First-principles data

TiMn4Co10Ga5 (space group R-3m) | r2SCAN | electric field gradient Vzz at Ti -0.17 ×10²¹ V/m² | electric field gradient asymmetry η at the titanium nucleus 0.00 | unsigned quadrupole coupling constant (QCC) of Ti 0.989 MHz | highest ν_NQR(Ti) 0.212 MHz
Ti6IrP2 (space group P-62m) | r2SCAN | electric field gradient Vzz at P 0.80 ×10²¹ V/m² | electric field gradient asymmetry η at the phosphorus nucleus 0.18
InCl4 (space group C2/m) | r2SCAN+rVV10 | electric field gradient Vzz at In 0.77 ×10²¹ V/m² | electric field gradient asymmetry η at the indium nucleus 0.39 | unsigned quadrupole coupling constant (QCC) of In 14.4 MHz | highest ν_NQR(In) 2.38 MHz
ZrV5P3 (space group P21/m) | r2SCAN | electric field gradient Vzz at Zr -2.35 ×10²¹ V/m² | electric field gradient asymmetry η at the zirconium nucleus 0.67 | unsigned quadrupole coupling constant (QCC) of Zr 10.0 MHz | highest ν_NQR(Zr) 2.79 MHz
IrBr3Cl (space group Cc) | r2SCAN+rVV10 | electric field gradient Vzz at Cl 22.6 ×10²¹ V/m² | electric field gradient asymmetry η at the chlorine nucleus 0.47 | unsigned quadrupole coupling constant (QCC) of Cl 44.7 MHz | highest ν_NQR(Cl) 23.2 MHz
Zr4FeCo3 (space group I4/mmm) | r2SCAN | electric field gradient Vzz at Zr -0.25 ×10²¹ V/m² | electric field gradient asymmetry η at the zirconium nucleus 0.90 | unsigned quadrupole coupling constant (QCC) of Zr 1.07 MHz | highest ν_NQR(Zr) 0.288 MHz | electric field gradient Vzz at Fe 0.01 ×10²¹ V/m²
Fr2TlGaF6 (space group Fm-3m) | r2SCAN | electric field gradient Vzz at Fr 0.00 ×10²¹ V/m² | electric field gradient Vzz at Tl 0.00 ×10²¹ V/m² | electric field gradient Vzz at Ga 0.00 ×10²¹ V/m² | electric field gradient Vzz at F 8.99 ×10²¹ V/m² | electric field gradient asymmetry η at the fluorine nucleus 0.00
In8Sb (space group I4/mmm) | r2SCAN | electric field gradient Vzz at Sb 5.66 ×10²¹ V/m² | electric field gradient asymmetry η at the antimony nucleus 0.00 | unsigned quadrupole coupling constant (QCC) of Sb 74.3 MHz | highest ν_NQR(Sb) 22.3 MHz
Mg4Pd2GeSi (space group P-6m2) | r2SCAN | electric field gradient Vzz at Ge 15.2 ×10²¹ V/m² | electric field gradient asymmetry η at the germanium nucleus 0.00 | unsigned quadrupole coupling constant (QCC) of Ge 72.2 MHz | highest ν_NQR(Ge) 12.0 MHz | electric field gradient Vzz at Si 5.51 ×10²¹ V/m² | electric field gradient asymmetry η at the silicon nucleus 0.00
Ca2Pd2Pt2As3 (space group I-4m2) | r2SCAN | electric field gradient Vzz at Ca -0.30 ×10²¹ V/m² | electric field gradient asymmetry η at the calcium nucleus 0.13 | unsigned quadrupole coupling constant (QCC) of Ca 0.300 MHz | highest ν_NQR(Ca) 0.064 MHz
Co5Ni6Rh (space group Cmmm) | r2SCAN | electric field gradient Vzz at Rh -2.19 ×10²¹ V/m² | electric field gradient asymmetry η at the rhodium nucleus 0.32
AgFeCr2O8 (space group P-3m1) | r2SCAN+U | electric field gradient Vzz at Ag -6.63 ×10²¹ V/m² | electric field gradient asymmetry η at the silver nucleus 0.00 | electric field gradient Vzz at Fe -0.36 ×10²¹ V/m² | electric field gradient asymmetry η at the iron nucleus 0.00 | electric field gradient Vzz at Cr -0.139 ×10²¹ V/m² | electric field gradient asymmetry η at the chromium nucleus 0.00
FeV2Se4 (space group Cm) | r2SCAN | electric field gradient Vzz at Fe -5.98 ×10²¹ V/m² | electric field gradient asymmetry η at the iron nucleus 0.04
Sc4Ni2PdCu (space group R-3m) | r2SCAN | electric field gradient Vzz at Ni 0.06 ×10²¹ V/m² | electric field gradient asymmetry η at the nickel nucleus 0.00 | unsigned quadrupole coupling constant (QCC) of Ni 0.226 MHz | highest ν_NQR(Ni) 0.113 MHz | electric field gradient Vzz at Pd -1.11 ×10²¹ V/m² | electric field gradient asymmetry η at the palladium nucleus 0.00
PdAuBi4 (space group P21/c) | r2SCAN+rVV10 | electric field gradient Vzz at Pd -0.99 ×10²¹ V/m² | electric field gradient asymmetry η at the palladium nucleus 0.36 | unsigned quadrupole coupling constant (QCC) of Pd 15.8 MHz | highest ν_NQR(Pd) 4.62 MHz
LaTh4Se5 (space group C2/m) | r2SCAN+rVV10 | electric field gradient Vzz at La 0.61 ×10²¹ V/m² | electric field gradient asymmetry η at the lanthanum nucleus 0.98 | unsigned quadrupole coupling constant (QCC) of La 3.02 MHz | highest ν_NQR(La) 0.581 MHz